Simulation summary

Co$_{6}$PdNi$_{5}$ (Immm, no. 71) | EAM (force field) (remark: without LO-TO splitting) | highest zone-center phonon 305 cm⁻¹
Sr2CoPd3Ge4 (P-4m2) | PET-OMat-S (machine-learned potential) (remark: without LO-TO splitting) | highest zone-center phonon 224 cm⁻¹
LaZr$_{2}$Ge (Cmcm, no. 63) | MACE-MPA-0 (machine-learned potential) (remark: without LO-TO splitting) | highest zone-center phonon 146 cm⁻¹
V$_{9}$Ir (C2/m, no. 12) | PET-OMat-S (machine-learned potential) (remark: without LO-TO splitting) | highest zone-center phonon 290 cm⁻¹
SrRh$_{2}$Se$_{6}$ (P$\bar{3}$1m, no. 162) | r2SCAN meta-GGA (remark: without LO-TO splitting) | highest zone-center phonon 207 cm⁻¹
La$_{6}$As$_{3}$PSe$_{2}$ (C2/m, no. 12) | MACE-MPA-0 (machine-learned potential) (remark: without LO-TO splitting) | highest zone-center phonon 216 cm⁻¹
Au$_{2}$InBi (Pmmm, no. 47) | r2SCAN meta-GGA (remark: without LO-TO splitting) | highest zone-center phonon 113 cm⁻¹
GdCoGa$_{2}$ (Cmmm, no. 65) | MACE-MPA-0 (machine-learned potential) (remark: without LO-TO splitting) | highest zone-center phonon 266 cm⁻¹
Mn3Fe2Co2 (Cm) | PET-OMat-S (machine-learned potential) (remark: without LO-TO splitting) | highest zone-center phonon 300 cm⁻¹
Rb$_{3}$SiTe$_{3}$ (C2/m, no. 12) | SevenNet-0 (machine-learned potential) (remark: without LO-TO splitting) | highest zone-center phonon 367 cm⁻¹
BaCo$_{2}$O$_{3}$ (Cmmm, no. 65) | PET-OMat-S (machine-learned potential) (remark: without LO-TO splitting) | highest zone-center phonon 654 cm⁻¹
NiAgPt$_{5}$ (R3m, no. 160) | PET-OMat-S (machine-learned potential) (remark: without LO-TO splitting) | highest zone-center phonon 234 cm⁻¹